| Formula | Symmetry | Case | Method | Remark | Result | experiment |
|---|---|---|---|---|---|---|
| cubic Ti$_4$GaS$_8$ | F-43m | $\mathrm{Br_{S}}$ (3-fold site), 12.5% Br-doped | r²SCAN | - | electronic DOS in a window of about ±0.4 eV centered on the Fermi energy 0.669 states/eV per atom | - |
| tetragonal CaPdF$_4$ | I4/mcm | $\mathrm{Bi_{Ca}}$, 1 of 4 replaced | vdW-DF-C09 | doubtful: it includes the strain energy of another functional's geometry | substitution energy 5.82 eV | - |
| Ir5Co4 | I4/mmm | - | SOGGA | not the ground state | electronic DOS in a window of about ±0.2 eV centered on the Fermi energy 1.408 states/eV per atom; DOS spin polarization near E$_F$ -3.13 %; largest local magnetic moment (spin contribution) 1.470 Bohr magnetons | - |
| hexagonal Ni$_6$InSn | P-6m2 | $\mathrm{Pd_{Ni}}$ (site 2 of 2), 1 of 18 replaced | PET-OMat-S (machine-learned potential) | - | substitution energy -0.24 eV | - |
| rhombohedral Mg$_2$NiCu$_3$ | R-3m | $\mathrm{Zn_{Mg}}$, 1 of 8 replaced | vdW-DF-cx | - | electronic DOS in a window of about ±0.4 eV centered on the Fermi energy 0.392 states/eV per atom | - |
| orthorhombic PtSi | - | $\mathrm{Al_{Pt}}$, 1 of 16 replaced | WC | doubtful | electronic DOS in a window of about ±0.4 eV centered on the Fermi energy 0.267 states/eV per atom | - |
| Zn3Hg5Se4Te4 | Cm | - | PBEsol+D3(BJ) | doubtful: it includes the strain energy of another functional's geometry | mixing energy relative to Zn$_2$SeTe and Hg$_2$SeTe in the P3m1 structure 7.560 meV/atom | - |
| orthorhombic LaCo$_2$Zn$_5$(010) | Immm | 3.6-Å-thick slab | GGA-PBEsol | - | vacuum work function 4.03 eV | - |
| monoclinic Ta$_4$Nb$_2$C$_5$ | C2/m | $\mathrm{Cl_{C}}$ (site 3 of 3), 20% Cl-doped | r²SCAN | - | lattice parameter a 5.617 Å; lattice constant b 9.897 Å; lattice constant c 5.568 Å; mean dopant–neighbour distance over the 6 closest atoms 2.541 Å; per-atom volume change ΔV/V$_0$ 9.274 % | - |
| rhombohedral Pd$_4$Ag(10-11) | R-3m | 7.1-Å-thick slab | r²SCAN+SOC | - | electronic DOS in a window of about ±0.2 eV centered on the Fermi energy 1.642 states/eV per atom | - |
| rhombohedral ZnGeSn$_2$O$_6$ | R3 | $\mathrm{Al_{Ge}}$, 1 of 4 replaced | HSE | doubtful: it includes the strain energy of another functional's geometry | substitution energy -4.61 eV | - |
| trigonal Ta$_2$VMoC$_2$ | P3m1 | $\mathrm{Mo_{i}}^{0}$, calculated in a cell of 24 atoms | r²SCAN | - | electronic DOS in a window of about ±0.4 eV centered on the Fermi energy 0.440 states/eV per atom | - |
| orthorhombic Ta$_2$Co$_3$ | Fdd2 | - | GGA-PBEsol | - | theoretical energy band gap 0.00 eV | - |
| TeO3 | R-3c | (10-10) surface, 7.2 Å film | r²SCAN | - | γ$_{surf}$ 1.46 J/m2 | - |
| D03 Fe$_3$Ga | Fm-3m | $\mathrm{Sc_{Fe}}$ (next to 8 Fe), 1 of 24 replaced | r²SCAN | - | lattice parameter a 5.844 Å; mean dopant–neighbour distance over the 8 closest atoms 2.641 Å; per-atom volume change ΔV/V$_0$ 2.554 % | - |
| ZrAgAl | - | (001) thin film, ~11 Å thick, indexed on the ordered crystal's axes, outermost Ag replaced by Au | HISS+SOC | - | vacuum work function 4.00 eV | - |
| NaYTl2Cl6 | R-3 | (11-20) surface, 7.5 Å film | GGA-PBEsol | - | γ$_{surf}$ 0.24 J/m2 | - |
| Au4GeBi2 | P21/m | (010) surface, 9.2 Å film | HSE | - | theoretical energy band gap 0.00 eV | - |
| Al | P4132 | (001) surface, 6.9 Å film | GGA-PBEsol | - | γ$_{surf}$ 1.02 J/m2 | Al (Fm-3m): mean surface energy 1.14 J/m² (at 23-32% of melting temperature, possibly oxidized surface, void annealing) |
| monoclinic Mg$_7$YZn$_5$ | Cm | $\mathrm{V_{Zn}}^{0}$ (12-fold site), calculated in a cell of 26 atoms | rev-vdW-DF2 | - | electronic DOS in a window of about ±0.4 eV centered on the Fermi energy 0.396 states/eV per atom | - |
| triclinic Ga$_2$TeSe | P-1 | $\mathrm{Cd_{Ga}}$ (site 3 of 4), 1 of 16 replaced | vdW-DF-cx | doubtful | total spin moment m$_s$ of the cell 0.000 Bohr magnetons; largest local magnetic moment (spin contribution) 0.000 Bohr magnetons | - |
| orthorhombic Co$_6$GaAl$_5$ | Cmmm | - | OFR2 | doubtful: it includes the strain energy of another functional's geometry | formation energy -0.55 eV/atom | - |
| monoclinic Mo$_2$AsS$_2$(010) | P2$_1$/m | 9.5-Å-thick slab | HSE | - | theoretical energy band gap 0.00 eV | - |
| Nb2TiSe6 | C2/m | sheet, 2 layers | rVV10 | - | electronic DOS in a window of about ±0.2 eV centered on the Fermi energy 0.637 states/eV per atom | - |